First-principles data

| Compound | Symmetry | System | Method | Remark | Result |
|---|---|---|---|---|---|
| diamond cubic Si | Fd-3m | Ge on Si's site next to interstitial F, charge +1, C1 but nearly Cs symmetry, atom: the defect's F, with 2 Si as neighbours | r2SCAN | - | single-atom spring constant k_max along the stiffest direction with all other atoms clamped 21.4 eV/Å²; intermediate principal value of the onsite force-constant tensor Φii (all other atoms clamped) 0.93 eV/Å²; on-site force constant along the softest direction (all other atoms fixed) 0.76 eV/Å² |
| gaseous TiCpBr | - | name: bromo(cyclopentadienyl)titanium | binary-encounter-Bethe (BEB) theory on Hartree-Fock orbitals with an ωB97M-V threshold | not checked against measurements; Hartree-Fock's electronic state may differ from DFT's | total EI cross section (8 eV) 0.0966 Å²; total EI cross section (10 eV) 0.406 Å²; total EI cross section (12 eV) 1.71 Å²; total EI cross section (15 eV) 4.04 Å²; total EI cross section (20 eV) 7.98 Å²; total EI cross section (30 eV) 13.3 Å² |
| hydroxylated monoclinic ZrO2(-111), with 4.5 bridging OH per nm², after adsorbing 4.5 HF per nm² | - | 1.33 nm² cell | r²SCAN+rVV10 | a rebuilt layer, which a real surface needn't reach | ⟨q_Bader⟩ before modification, surface Zr sites taking up 1 added F 2.69 e; post-modification mean Bader charge of surface Zr bound to 1 added F 2.72 e; mean Zr–O back-bond length before modification, for back bonds that stay intact, surface Zr bonded to 1 of the added F 2.177 Å; mean bond distance from surface Zr carrying 1 added F to its back-bonded O neighbours, intact bonds, after modification 2.170 Å |
| ordered Sc0.125Al0.875N | Cm | Co_Al center, ordered compound, not a random alloy, Wyckoff site 2a, 4 × N at d_avg = 1.91 Å | r²SCAN with HSE06 band edges | the carriers may be the host's own; a charge may not be stable; this method missed its lab check | maximum stable charge state, q_max 2 e |
| dissociative ionization of gaseous HfCl3(OAc) by electron impact to give HfCl3, rearranged OAc⁺ and 2 outgoing electrons | - | - | B2GP-PLYP-D3(BJ)//ωB97X-D3(BJ) | not checked against measurements | thermodynamic threshold (T = 0 K) 13.37 eV |
| Ce-doped polar orthorhombic ZrO2 (Pca2₁) with Ce on 6.25% of cation sites | - | (111) film, εxx = εyy = +3%, single SQS cell (Zr30Ce2O64) | PBEsol | not checked against measurements | average clamped static dielectric constant 35.7; film k value (static, out-of-plane, fixed strain) 36.5; ⟨ε∞⟩ 5.64; εaa(0) at fixed strain, a being the long axis 24.9; low-frequency dielectric constant along [010], clamped cell 37.4; ε33^S (static, polar axis c) 44.7 |
| low-density amorphous InGaZnO4 (5.24 g/cm³) | - | O atom (neighbours Ga at 1.79 Å (which has 4 O), Ga at 1.79 Å (4 O); 2.98 Å from the defect) at an O vacancy (charge +2; the missing O was bonded to 2 In and 2 Zn; nearest metals Zn at 2.3 Å, Zn at 3.1 Å, In at 3.1 Å and In at 3.2 Å) | HSE06 ΔSCF on r²SCAN geometries | not checked against measurements; a learned potential made the glass; without the cell's charged background, about 0.2 eV higher per unit of positive charge | oxygen 1s core-level binding energy minus its mean value in the film without defects -0.55 eV |
| wolfram | Im-3m | Rh replacing W at the peak of the γ-surface path for a 1/2[11-1] displacement on (112) | r2SCAN | not checked against measurements | ΔE_seg (site adjacent to the fault plane, nearest position, negative = segregation favored) -1.286 eV |
| amorphous mixed oxide of indium, gallium and zinc in the atomic proportions 1:1:4 | - | Zn atom (bonded to 4 O; 3.93 Å from the defect) at interstitial H (charge -1; as H on metal; nearest metals Ga at 1.6 Å, Zn at 2.6 Å, Zn at 2.9 Å, Zn at 3.0 Å and Zn at 3.0 Å) | HSE06 on r²SCAN geometries | such values missed their lab check; a learned potential made the glass; usually not the lowest form at this charge | C_Q(⁶⁷Zn) 20.6 MHz |
| rutile magnesium difluoride | P42/mnm | Y_Mg center | DD-RSH-CAM | a lower state may be missing; a further charge may be stable; this method missed its lab check | maximum stable charge state, q_max 1 e; minimum stable charge state -1 e |
| molybdenum(IV) iodide | Cmc21 | - | r²SCAN+rVV10//rev-vdW-DF2 | open d shells are described poorly without a U; only collinear orders in a small cell were searched | M_tot per f.u. 0.00 μ_B; maximum magnetic moment on an individual atom 1.17 μ_B |
| clean TiN(100) surface | - | RuO4 adsorbed on a full inhibitor layer of isopropanol (bound by iPrOH → C3H7O* + ½ H2; 5.0 per nm²), slab cell with a surface area of 1.78 nm² | optB88-vdW//r²SCAN+rVV10 | not checked against measurements | adsorption energy for molecular (undissociated) adsorption, negative if favorable -4.13 eV |
| vanadium disilicide(10-13) surface | P6222 | outer planes as cut: Si/Si2/V/Si2 at depths of 0.0/0.3/0.6/0.9 Å | rev-vdW-DF2 | not checked against measurements | surface formation energy (at mid-range chemical potentials) 2.31 J m⁻²; surface formation energy (Si-poor limit) 2.39 J m⁻²; surface formation energy (Si-rich limit) 2.23 J m⁻² |
| H-terminated Si0.5Ge0.5(001)-(2×1) apart from the reaction site, pseudomorphically strained to Si (−2.0%) | - | reaction SiHCl3(g) → SiHCl2* + Cl* (dissociative adsorption; SiHCl2 goes to the Ge atom and Cl to the Si atom) at the two atoms of one dimer (bare Si and bare Ge), lateral cell area of 2.36 nm² | r²SCAN+rVV10 | this method missed its lab check on barriers; a barrierless path may exist; one random arrangement of the alloy | activation barrier relative to the adsorbed state 0.28 eV; TS energy vs. separated reactants -0.14 eV; reverse reaction barrier 2.01 eV; energetic span δE, max(Ej − Ei) with state j after state i 0.28 eV |
| titanium disilicide | Fddd | C54 phase, b < a < c, uniaxial tension along [001], all other stress components relaxed | r2SCAN | - | minimum acoustic wave modulus ρv_min² (5% strain in tension) 55.6 GPa; minimum acoustic wave modulus ρv_min² (7.5% strain in tension) 34.1 GPa |
| reaction Rh(EtCp)(cod)(g) + 67/2 N2O(g) → Rh(s) + 15 CO2(g) + 7 H2(g) + 67/2 N2(g) + 7/2 H2O(g) | - | cod: 1,5-cyclooctadiene | RPBE//rev-vdW-DF2 | this method missed its lab check, putting depositions too far uphill | reaction energy from total electronic energies -79.38 eV; free energy of reaction, ΔGr, at 200 °C and a partial pressure of 1 bar for each gas -99.11 eV; free energy of reaction, ΔGr, at 300 °C and a partial pressure of 1 bar for each gas -102.65 eV; free energy of reaction, ΔGr, at 400 °C and a partial pressure of 1 bar for each gas -106.26 eV |